First-principles data

orthorhombic CrB was studied in r2SCAN meta-GGA, where its CIELAB chroma C*ab equals 7, its color coordinate L* equals 77, its CIELAB a* equals 4, its yellowness (b*) equals 6, its smallest principal plasma frequency ħω_p equals 3.32 eV and its principal plasma energy ratio ħω_p,mid/ħω_p,max equals 0.94.
Co2AlB2 [Cmmm, no. 65] was studied in r2SCAN meta-GGA, where its CIELAB chroma C*ab equals 4, its color coordinate L* equals 69, its CIELAB a* equals 3, its yellowness (b*) equals 2, its smallest principal plasma frequency ħω_p equals 2.52 eV and its principal plasma energy ratio ħω_p,mid/ħω_p,max equals 0.97.
Fe5Ir4 [I4/mmm, no. 139] was studied in r2SCAN meta-GGA, where its CIELAB chroma C*ab equals 0.0, its color coordinate L* equals 85, its CIELAB a* equals 0.00, its yellowness (b*) equals 0.0, its smallest principal plasma frequency ħω_p equals 2.34 eV and its principal plasma energy ratio ħω_p,mid/ħω_p,max equals 0.93.
Within r2SCAN meta-GGA, HoMnGe [Pnma, no. 62] is found to have a CIELAB chroma C*ab of 4, a color coordinate L* of 74.5, a CIELAB a* of -1, a yellowness (b*) of 4, a smallest principal plasma frequency ħω_p of 0.91 eV and a principal plasma energy ratio ħω_p,mid/ħω_p,max of 0.70.
Within r2SCAN meta-GGA, TiMo3N4 [Pm-3m, no. 221] is found to have a CIELAB chroma C*ab of 5, a color coordinate L* of 89, a CIELAB a* of 0.00, a yellowness (b*) of 5, a smallest principal plasma frequency ħω_p of 5.36 eV and a principal plasma energy ratio ħω_p,mid/ħω_p,max of 1.
Hf2CoIn [Fm-3m, no. 225] was studied in r2SCAN meta-GGA, where its CIELAB chroma C*ab equals 7, its color coordinate L* equals 81, its CIELAB a* equals -4, its yellowness (b*) equals 6, its flat-surface solar absorptance equals 47 % and its visible light transmission (VLT) at 10 nm film thickness equals 15 %.
YZr2Sn [Fm-3m, no. 225] was studied in r2SCAN meta-GGA, where its CIELAB chroma C*ab equals 8, its color coordinate L* equals 76, its CIELAB a* equals 1, its yellowness (b*) equals 8, its smallest principal plasma frequency ħω_p equals 2.53 eV and its principal plasma energy ratio ħω_p,mid/ħω_p,max equals 0.89.
Within r2SCAN meta-GGA, antiperovskite Ti3TlN is found to have a CIELAB chroma C*ab of 5, a color coordinate L* of 77, a CIELAB a* of -4, a yellowness (b*) of -2, a smallest principal plasma frequency ħω_p of 0.88 eV and a principal plasma energy ratio ħω_p,mid/ħω_p,max of 1.
Within r2SCAN meta-GGA, CoTi3Se6 [R-3, no. 148] is found to have a CIELAB chroma C*ab of 3, a color coordinate L* of 66, a CIELAB a* of 1, a yellowness (b*) of 3, a smallest principal plasma frequency ħω_p of 0.97 eV and a principal plasma energy ratio ħω_p,mid/ħω_p,max of 0.95.
Within r2SCAN+rVV10, TaV4Sb4 [I4/m, no. 87] is found to have a CIELAB chroma C*ab of 2, a color coordinate L* of 76, a CIELAB a* of 0.00, a yellowness (b*) of 2, a smallest principal plasma frequency ħω_p of 0.92 eV and a principal plasma energy ratio ħω_p,mid/ħω_p,max of 0.59.
Y5Co2Au [I4/mcm] was studied in r2SCAN meta-GGA, where its CIELAB chroma C*ab equals 1, its color coordinate L* equals 78, its CIELAB a* equals 1, its yellowness (b*) equals 0.0, its smallest principal plasma frequency ħω_p equals 1.27 eV and its principal plasma energy ratio ħω_p,mid/ħω_p,max equals 0.89.
Zr6N5 [C2/m, no. 12] was studied in r2SCAN meta-GGA, where its CIELAB chroma C*ab equals 6, its color coordinate L* equals 85, its yellowness (b*) equals 6, its smallest principal plasma frequency ħω_p equals 3.11 eV, its visible light transmission (VLT) at 10 nm film thickness equals 29 % and its plasmonic figure of merit −ε′/ε″ at 633 nm equals 0.64.